Calculated properties

| compound | space group | system | theory | remark | result |
|---|---|---|---|---|---|
| trigonal NiCo2MnNb2O9 | P-3 | - | r²SCAN+rVV10 | - | magnetization M 0.00 μB/atom |
| monoclinic Mg24CrV5O30 | C2/m | - | r²SCAN+U | - | computed energy gap 1.66 eV |
| Ta4W18AsP | P4mm | - | GGA-PBEsol | - | modulus of rigidity (G) 144 GPa; Young's modulus (Y) 370 GPa |
| hexagonal Ti2P3 | P6_3/mmc | (0001) slab | r²SCAN | - | work function Φ 5.81 eV |
| B19 MoIr | Pmma | (100) slab | r²SCAN | - | work function Φ 4.81 eV |
| orthorhombic Cu3TaTe4 | Fmm2 | (110) slab | r²SCAN+rVV10 | - | surface energy per unit area 0.66 J m-2 |
| tetragonal Ni5Ir2Zn | P4/mmm | - | r²SCAN | - | V/N 11.9 Å³/atom |
| PdZr4Te8 | P-3m1 | - | r²SCAN | - | density 6.58 g cm⁻³; decomposition energy ΔEd (compound minus competing phases) 32 meV atom⁻¹; cohesive energy per atom 4.45 eV atom⁻¹; DOS at the Fermi level 0.23 per eV per atom |
| monoclinic Cu2CdSiTe2S2 | C2 | - | r²SCANh | - | computed energy gap 1.62 eV |
| tetragonal Co15Ga17 | I4/mmm | - | r²SCAN | the magnetic order is undecided | largest local moment 1.06 μB; magnetic polarization J 0.04 T; abs(P(EF)) 10 % |
| orthorhombic CoGaAl2 | Cmcm | - | r²SCAN | - | magnetization M 0.00 μB/atom |
| tetragonal CuBe2GaSe4 | I-4 | (103) slab | r²SCAN | - | surface energy per unit area 0.59 J m-2 |
| monoclinic Ca3MgTe4O16 | P2 | - | r²SCAN | - | density 4.76 g cm⁻³; decomposition energy ΔEd (compound minus competing phases) 26 meV atom⁻¹; cohesive energy per atom 4.49 eV atom⁻¹ |
| tetragonal La2MgO4 | I4/mmm | - | HSE | - | computed smallest direct gap 4.44 eV; density 5.96 g cm⁻³; decomposition energy ΔEd (compound minus competing phases) 147 meV atom⁻¹ |
| cubic Na3Al2V3O12 | Ia-3d | neutral O-site vacancy, O-rich limit | r²SCAN+U | - | ΔEf 5.18 eV |
| Zr2N2Po | P21/m | - | r²SCAN+rVV10 | - | decomposition energy ΔEd (compound minus competing phases) 48 meV atom⁻¹ |
| TiB2O5 | Pbcn | (101) surface | r²SCAN | - | surface energy per unit area 0.60 J m-2 |
| orthorhombic Y2AcS4 | Cmcm | - | r²SCAN | - | formation energy from the elements -2.44 eV atom⁻¹ |
| monoclinic La2Ru2Sn | C2/c | - | r²SCAN | - | computed energy gap 0.00 eV |
| rhombohedral Th2GeC | R-3m | - | r²SCAN | - | formation energy from the elements -0.55 eV atom⁻¹ |
| orthorhombic Na5WSbSe8 | Fdd2 | (511) slab | r²SCAN+rVV10 | perhaps lowered by a distortion | surface energy per unit area 0.30 J m-2 |
| La2ThScNi3Cu | Pmm2 | - | r²SCAN | - | weighted surface energy of the Wulff shape 0.87 J m-2; area fraction of the dominant facet family in the Wulff shape 43 %; flatness of the equilibrium crystal shape 1.76; elongation of the Wulff shape 1.06; equilibrium morphology sphericity 0.86; formation energy at a particle size of 5 nm -0.137 eV atom⁻¹ |
| tetragonal B2AsP | P-4m2 | (001) slab | r²SCAN | may be polar | surface energy per unit area 1.88 J m-2 |
| hexagonal Hf5Ti2Sn2N6 | P-6m2 | - | r²SCAN | - | density 10.87 g cm⁻³; decomposition energy ΔEd (compound minus competing phases) 58 meV atom⁻¹; cohesive energy per atom 6.63 eV atom⁻¹; DOS at the Fermi level 0.33 per eV per atom |